Calculated properties

| formula | space group | case | theory | remark | surface formation energy [J m⁻²] |
|---|---|---|---|---|---|
| Nb4MnC4 (100) | I4/m, #87 | - | r²SCAN | - | 2.16 |
| MoFe3Al6Si2 (001) | C222, #21 | - | r²SCAN | may be polar | 1.48 |
| V9TlSn2 (0001) | P-3c1, #165 | - | r²SCAN | - | 2.13 |
| Ga2O3 | Fddd | (010) surface | r²SCAN | - | 0.90 |
| Zr2InB2 | P-6m2 | (0001) surface | r²SCAN | - | 1.66 |
| Y2Rh3AuCd2 (113) | P-4m2, #115 | - | r2SCAN+rVV10 | - | 1.50 |
| BiPaO4 | R-3m | (0001) surface | r²SCAN | - | 0.77 |
| TiW4Si3 (112) | I4/mcm, #140 | - | r²SCAN | - | 2.43 |
| BiHg3SeS3Br (001) | Pm, #6 | - | r2SCAN+rVV10 | - | 0.13 |
| ZnIr2W2O10 (110) | P42/mnm, #136 | - | r²SCAN | - | 1.42 |
| NbMn2 | I4/mmm | (116) surface | r2SCAN+rVV10 | - | 2.32 |
| Mn4Os2Zn2C (100) | P4/mmm, #123 | - | r²SCAN | - | 2.03 |